Computed values

Crystal & System & Theory & Remark & Adsorption free energy in the harmonic approximation at 200 °C and 10 Pa [eV] & Adsorption free energy in the harmonic approximation at 300 °C and 10 Pa [eV] & Adsorption free energy in the harmonic approximation at 400 °C and 10 Pa [eV] \\
\hline
C₆H₆ adsorbed on the Cu(111) surface & - & rev-vdW-DF2 & this method missed its lab check on binding energies & 0.52 & 0.73 & 0.94 \\
O₂ on Si-terminated C54-TiSi₂(111) & - & optB88-vdW//rev-vdW-DF2 & the same calculation in rev-vdW-DF2 missed its lab check on binding energies; some starts fell apart, so it may be short-lived & -1.36 & -1.12 & -0.88 \\
cyclo[CH2CH2CH2CHCH] adsorbed on Mo(321) & - & optB88-vdW//rev-vdW-DF2 & the same calculation in rev-vdW-DF2 missed its lab check on binding energies & -0.58 & -0.31 & -0.04 \\
SiCl3N(C(CH3)(NCH3))(CH3) adsorbed on Si-terminated MnP-type RhSi(011) (axes b < a < c) & - & r²SCAN+rVV10//rev-vdW-DF2 & the same calculation in rev-vdW-DF2 missed its lab check on binding energies; a lower, chelated state may have been missed & 0.02 & 0.33 & 0.64 \\
SiCl3N(C(CH3)(NCH3))(CH3) adsorbed on Si-terminated IrSi(011) (axes b < a < c) & - & rev-vdW-DF2 & this method missed its lab check on binding energies; a lower, chelated state may have been missed & 0.19 & 0.50 & 0.82 \\
MeCpH adsorbed on Ir(211) & MeCpH: 1-methylcyclopentadiene & optB88-vdW//rev-vdW-DF2 & the same calculation in rev-vdW-DF2 missed its lab check on binding energies & -1.83 & -1.53 & -1.24 \\
O₂(ads) on RuAl(100) with Al termination & - & r²SCAN+rVV10//rev-vdW-DF2 & the same calculation in rev-vdW-DF2 missed its lab check on binding energies & -2.03 & -1.79 & -1.56 \\
CH3CH2CH2N(CH3)CH3 adsorbed on Al-terminated θ-CuAl2(001) & - & optB88-vdW//rev-vdW-DF2 & the same calculation in rev-vdW-DF2 missed its lab check on binding energies & 0.25 & 0.52 & 0.80 \\
SiH₃I(ads) on NbSi₂(101̄2) with Si termination & - & r²SCAN+rVV10//rev-vdW-DF2 & the same calculation in rev-vdW-DF2 missed its lab check on binding energies; some starts fell apart, so it may be short-lived & 0.64 & 0.86 & 1.09 \\
Al(N(CH₃)₂)2F/γ-TiAl(110) (Al-terminated) & - & r²SCAN+rVV10//rev-vdW-DF2 & the same calculation in rev-vdW-DF2 missed its lab check on binding energies; the slab's lower magnetic state isn't used & -1.62 & -1.30 & -0.98 \\
SiH₃F(ads) on Mo₃Si(110) with Si termination & - & r²SCAN+rVV10//rev-vdW-DF2 & the same calculation in rev-vdW-DF2 missed its lab check on binding energies & -0.46 & -0.21 & 0.05 \\
Ni(acac)2 adsorbed on Ni/Si-terminated NiSi(111) & acac: acetylacetonate & optB88-vdW//rev-vdW-DF2 & the same calculation in rev-vdW-DF2 missed its lab check on binding energies; an adsorbed state has a lower form, perhaps behind a barrier & -1.09 & -0.77 & -0.45 \\